formula; space group; theory; result
SrCa2Fe6As6; C2/m; r2SCAN; "average atomic basin volume of strontium from Bader analysis 18.6 Å3; average atomic basin volume of calcium from Bader analysis 14.8 Å3; average atomic basin volume of iron from Bader analysis 13.0 Å3; average atomic basin volume of arsenic from Bader analysis 26.6 Å3"
monoclinic O5 Pa1 Pb1 Rb1; C2/c; r2SCAN; energy separation between the two highest valence bands 0.34 eV
tetragonal In1 Ti1 Zn2; P4/mmm; r2SCAN; "R at λ = 450 nm 36 %; R at λ = 550 nm 50 %; R at λ = 633 nm 52 %; R at λ = 650 nm 52 %"
Na4CuAuAs2; C2/m; r2SCAN; "modulus of the copper nuclear quadrupole coupling e²Qq/h 40.2 MHz; frequency of the uppermost Cu NQR line 20.9 MHz; EFG tensor eigenvalue V_zz for As 8.52 ×10²¹ V/m²; EFG asymmetry parameter η at the As site 0.10; modulus of the arsenic nuclear quadrupole coupling e²Qq/h 64.1 MHz; frequency of the uppermost As NQR line 32.1 MHz"
triclinic C22H26F4I2N4O2; P-1; r2SCAN+rVV10; "energy above the hull (EAH) 264 meV atom⁻¹; cohesive energy 4.64 eV atom⁻¹; crystal density 2.01 g cm⁻³; ΔH_f (incl. SOC) -0.280 eV atom⁻¹"
rhombohedral Ga1 In3 Na4 O8; R-3m; r2SCAN; basal-plane hole effective mass 2.5 m0
monoclinic Ca4 Ga2 Si5; P2/m; r2SCAN; "average atomic basin volume of calcium from Bader analysis 14.3 Å3; average atomic basin volume of gallium from Bader analysis 23.7 Å3; average atomic basin volume of silicon from Bader analysis 27.1 Å3"
tetragonal In1 La2 O1 Sr1; P4/mmm; r2SCAN+rVV10; "Im ε_inter at ħω = 3 eV 6.6; Im ε_inter at ħω = 5 eV 5.7"
RaLa2CoS5; I4/mcm; r2SCAN; "EFG tensor eigenvalue V_zz for Co -4.66 ×10²¹ V/m²; EFG asymmetry parameter η at the Co site 0.00; modulus of the cobalt nuclear quadrupole coupling e²Qq/h 47.3 MHz; frequency of the uppermost Co NQR line 10.1 MHz"
tetragonal Pd9 Sc2 Te1; P4/mmm; r2SCAN; bulk elastic modulus 154 GPa
CsK2TlI4; P2/m; r2SCAN+rVV10; "computed smallest direct band-gap energy E_g,dir 3.90 eV; computed fundamental gap including spin–orbit effects 3.38 eV"
hexagonal Ba3 Ir2 Na1 O9; P63/mmc; HSE06; computed smallest direct band-gap energy E_g,dir 1.15 eV
monoclinic Pt1 Si2; C2/m; r2SCAN; bulk elastic modulus 161 GPa
hexagonal Mg1 Pd1 Sr1; P-62m; r2SCAN; "EFG tensor eigenvalue V_zz for Sr -2.24 ×10²¹ V/m²; EFG asymmetry parameter η at the Sr site 0.51; modulus of the strontium nuclear quadrupole coupling e²Qq/h 16.5 MHz; frequency of the uppermost Sr NQR line 2.69 MHz; EFG tensor eigenvalue V_zz for Mg 0.66 ×10²¹ V/m²; EFG asymmetry parameter η at the Mg site 0.66"
orthorhombic Au6 Cu5 Fe1; Immm; r2SCAN; "Fe 3d partial density of states at the Fermi level per eV per Fe atom 0.91; Cu 3d partial density of states at the Fermi level per eV per Cu atom 0.088; Au 5d partial density of states at the Fermi level per eV per Au atom 0.082"
monoclinic Np1 S6 Tl3 Y2; C2/m; r2SCAN+rVV10; valence-band separation E_v1 − E_v2 within the VBM spin channel 0.00 eV
NbMoMn4; F-43m; r2SCAN; "Im ε_inter at ħω = 0.5 eV 78; Im ε_inter at ħω = 0.75 eV 52; Im ε_inter at ħω = 1 eV 42; Im ε_inter at ħω = 1.25 eV 42; Im ε_inter at ħω = 1.5 eV 39; Im ε_inter at ħω = 2 eV 29"
orthorhombic Hf3 Ni4 P4; Immm; r2SCAN; "color coordinate L* 74; CIELAB a* -1; colour coordinate b* 3; C* (CIELAB color) 3"
trigonal In1 Pd1 Pt1 Y1; P-3m1; r2SCAN; (ρλ)_max (worst transport axis) 22.2 ×10⁻¹⁶ Ω m²
hexagonal C1 Cs1 F1 O3 Pb1; P-6m2; r2SCAN; "EFG tensor eigenvalue V_zz for C 3.07 ×10²¹ V/m²; EFG asymmetry parameter η at the C site 0.00; EFG tensor eigenvalue V_zz for O 10.8 ×10²¹ V/m²; EFG asymmetry parameter η at the O site 0.66; modulus of the oxygen nuclear quadrupole coupling e²Qq/h 6.71 MHz; frequency of the uppermost O NQR line 1.88 MHz"
Cs5UO6; C2/m; r2SCAN; "minimum uranium–oxygen bond distance d_min 2.06 Å; minimum cesium–oxygen bond distance d_min 2.92 Å"
tetragonal La2 Mg1 Ni4 Sn3; P-4m2; r2SCAN; "bare plasma frequency ω_pl 3.52 eV; root mean square (RMS) electron velocity on the Fermi surface 3.97 ×10⁵ m/s; ρλ 16.8 ×10⁻¹⁶ Ω m²; lowest plasma frequency ω_p 2.72 eV; ω_p,max 3.85 eV; ρλ product along the best axis 13.8 ×10⁻¹⁶ Ω m²"
tetragonal Co5 Mn2 Ti1; I4/mmm; r2SCAN; "optical dielectric constant (real part, 633 nm) 0.40; imaginary dielectric function ε_2(633 nm) 22"
orthorhombic CaAl2Si2O7(OH)2·H2O; Pnma; r2SCAN; "density of states effective mass for electrons 0.46 m0; effective DOS N_c (T = 300 K) 7.9e+18 cm^-3; spacing of the two lowest CBs 0.80 eV; hole effective mass 2.9 m0; effective hole mass for density of states calculations 3.8 m0; hole effective density of states (Nv) at 300 K 1.8e+20 cm^-3"
orthorhombic Al1 Ba1 In1; Pnma; r2SCAN; (ρλ)_max (worst transport axis) 117 ×10⁻¹⁶ Ω m²
orthorhombic Cl2 O3 Te1 Zn2; Pccn; HSE06; computed E_gap 5.05 eV
Zr2GeSiSe2; P-4m2; r2SCAN; "color coordinate L* 72; CIELAB a* -2; colour coordinate b* 0.00; C* (CIELAB color) 2"
Bi2CoRuO8; Cmmm; r2SCAN+U; "EFG tensor eigenvalue V_zz for Bi 20.8 ×10²¹ V/m²; EFG asymmetry parameter η at the Bi site 0.73; modulus of the bismuth nuclear quadrupole coupling e²Qq/h 212 MHz; frequency of the uppermost Bi NQR line 33.7 MHz; EFG tensor eigenvalue V_zz for Co -9.34 ×10²¹ V/m²; EFG asymmetry parameter η at the Co site 0.74"
monoclinic Au4 La3 Sn2; C2/m; r2SCAN; "bare Drude plasma energy 2.78 eV; lowest of the three principal unscreened plasma energies 2.20 eV; lowest plasmon frequency 12.07 eV; plasmonic figure of merit −ε′/ε″ at 633 nm 0.09; opaque-surface solar absorptance α_sol 46 %; daylight transmittance of a 10 nm film 30 %"
hexagonal C3 Ca3 Se1; P-6m2; r2SCAN; ΔH_f -0.77 eV atom⁻¹
rhombohedral La3 Mg1 S8 Y3; R-3m; r2SCAN; "minimum magnesium–sulfur bond distance d_min 2.68 Å; minimum yttrium–sulfur bond distance d_min 2.75 Å; minimum lanthanum–sulfur bond distance d_min 2.91 Å"
tetragonal Ag1 Mg4 Zr1; P4/mmm; r2SCAN; "EFG tensor eigenvalue V_zz for Zr 5.32 ×10²¹ V/m²; EFG asymmetry parameter η at the Zr site 0.00; modulus of the zirconium nuclear quadrupole coupling e²Qq/h 22.6 MHz; frequency of the uppermost Zr NQR line 6.79 MHz; EFG tensor eigenvalue V_zz for Ag -0.92 ×10²¹ V/m²; EFG asymmetry parameter η at the Ag site 0.00"